Computed values

Mn2Au3 (No. 139), +1% biaxial strain in the (001) plane; GGA-PBEsol; magnetic moment per atom 1.60 μ_B/atom
CrIr2Te4 (No. 12); BLYP; magnetic moment per atom 0.56 μ_B/atom
Ba2CrNbO6 (No. 225); GGA-PBEsol (remark: not the ground state); magnetic moment per atom 0.30 μ_B/atom
SiGe (No. 186); HSE; computed smallest valence-to-conduction band gap at the same k-point 1.468 eV; Hill-averaged shear modulus G_H 64.41 GPa; modulus of elasticity (Hill average) 154.4 GPa; elastic stiffness constant C11 179.5 GPa; elastic stiffness constant C12 45.59 GPa; elastic stiffness constant C13 29.95 GPa
trigonal Se (No. 152); DFT-LDA; reflectivity R(λ = 589 nm) 35.52 %; n(589 nm) 3.865; imaginary part of the refractive index at 589 nm 0.554; n(193 nm) 2.358; imaginary part of the refractive index at 193 nm 1.274; vs lab value: refractive index = 2.79 (trigonal, single crystal, at 1060 nm, least principal value)
ScRh2PtB (P4/mmm); DFT-LDA; density of states within about 0.2 eV of the Fermi energy 0.059 states/eV per atom
U2PdC2 (No. 139); PBEsol+SOC (remark: doubtful); density of states within about 0.2 eV of the Fermi energy 2.271 states/eV per atom; highest spin magnetic moment among all atomic sites 0.862 μB; maximum absolute site-resolved orbital moment m_orb 0.759 μB
AuPdSn4 (No. 119); SevenNet-l3i5 (machine-learned potential); volume per atom 24.1 Å³/atom
Ge2SSe (Pmn21); DFT-LDA (remark: doubtful: it relaxed to a cell whose proportions differ from the given one's by over 8%); volume per atom 20.1 Å³/atom
TiNi2Si3 (R3m); PET-OMat-S (machine-learned potential) (remark: without LO-TO splitting); maximum zone-center phonon frequency (no LO-TO splitting) 360 cm-1
MoNi7 (P-6m2); WC; density of states within about 0.2 eV of the Fermi energy 1.169 states/eV per atom
ZrCo5NiGe6 (No. 35), +1% biaxial strain in the (010) plane; GGA-PBEsol; computed E_g 0.00 eV
BaF2 (No. 129), -1.5% uniaxial strain along [110], other dimensions held; DD-r2SCANH+SOC; computed smallest valence-to-conduction band gap at the same k-point 11.22 eV; vs lab value: unstrained BaF2 (fluorite, Fm-3m): smallest direct gap = 11.0 eV (single crystal, Γ15-Γ1 interband transition, above exciton peak, reflection spectra)
Sr (No. 229); GGA-PBEsol; theoretical density 2.858 g/cm3; average nearest-neighbor distance 4.044 angstrom; length of lattice vector a 4.669 angstrom; average nearest-neighbor distance at the 8-coordinate Sr site 4.044 angstrom; vs lab value: density = 2.52 g/cm³ (γ, bcc, high-temperature phase, actual measurement temperature unclear), a = 4.87 Å (β, bcc, above 547 C)
GdAgOSe (No. 129); HLE17; computed E_g 0.90 eV
PtAs (No. 194); r2SCAN+SOC; enthalpy of formation -0.24 eV atom⁻¹
Pb2TiO4 (No. 139), on the lattice of Ca2TiO4; GGA-PBEsol; orientationally averaged effective hole mass (harmonic average) 0.360 m0
SeO3 (No. 63), at 4 GPa; r²SCAN; orientationally averaged effective hole mass (harmonic average) 2.369 m0
Ca2HfNb3Ir4 (No. 21), at 4 GPa; DFT-LDA; density of states within about 0.2 eV of the Fermi energy 0.386 states/eV per atom
Rb2GeBr3Cl2I (No. 1); optB88-vdW; electron effective mass 0.89 m0
RbLi2BrCl2 (No. 71), -0.8% uniaxial strain along [010]; DFT-LDA; electron effective mass 0.39 m0
Ti2HfVN4 (R3m), +3% biaxial strain in the (0001) plane; GFN1-xTB (tight binding) (remark: doubtful: it relaxed to a cell whose proportions differ from the given one's by over 8%); volume per atom 9.3 Å³/atom
PbCrF6 (No. 148); r²SCAN (remark: doubtful: it includes the strain energy of another functional's geometry); enthalpy of formation -2.66 eV atom⁻¹
La2O3 (No. 62), -1% biaxial strain in the (100) plane; r²SCAN; d_max from O to its first coordination shell 2.764 angstrom; (100) out-of-plane strain 0.899 %
Hf2FeCoNi2GaAl (Pmm2); PBEsol+DMFT; maximum long-time d-shell magnetic moment in the paramagnetic phase 0.669 μB; maximum equal-time d-shell moment 1.775 μB; quasiparticle mass enhancement factor m*/m_b 1.650
Hf3PtS4Te4 (No. 10), +3% biaxial strain in the (100) plane, other dimensions held; r2SCAN+D3(BJ); average nearest-neighbor distance 2.639 angstrom; shortest bond length from Te to its first coordination sphere 2.868 angstrom; d_max from Te to its first coordination shell 2.953 angstrom
CH3GeNO (No. 62); GGA-PBEsol; computed smallest valence-to-conduction band gap at the same k-point 5.272 eV
Hf2VTe6 (No. 12); r2SCAN+D3(BJ); length of lattice vector a 17.78 angstrom; lattice constant b 3.861 angstrom; cell length c 8.258 angstrom; theoretical density 7.251 g/cm3; average nearest-neighbor distance 2.813 angstrom; conventional unit cell angle β 108.6 deg
Cu2BiSbS2Cl4 (Amm2); AM05; electron effective mass 0.43 m0
CuMn2Al3 (No. 123); SevenNet-0 (machine-learned potential); volume per atom 13.3 Å³/atom
YVS4 (No. 88); HSE; volume per atom 21.5 Å³/atom
GaBiO4 (No. 65); WC; volume per atom 12.2 Å³/atom